Computed values

We ran LAK on r2SCAN geometries on an O atom (bonded to 3 In and 1 Ga at 1.90 to 2.28 Å) in amorphous InGaZnO4 (defect-free, quenched sample 2) (remark: such values missed their lab check; a learned potential made the glass) and found that its ¹⁷O QCC (C_Q) is 3.02 MHz.

We ran r2SCAN+rVV10 on ClF3 adsorbate on the (101) surface of α-cristobalite SiO2 bearing 2.4 Me3SiO– and 2.4 OH groups per nm² (not dissociated, surface concentration 0.61E14 cm-2) (remark: distant slab atoms move, so it may depend on the cell's size; one of several forms of this termination; at best metastable, as a reacted form is lower in r2SCAN+rVV10) and found that its surface deformation energy is 0.15 eV, its adsorbate distortion energy is 0.05 eV, its interaction energy of the deformed adsorbate and surface is -0.91 eV, its nonlocal dispersion contribution to the adsorption energy is -0.29 eV, its adsorption-induced change in zero-point energy is 0.02 eV and its highest adsorbate harmonic frequency is 707 cm⁻¹.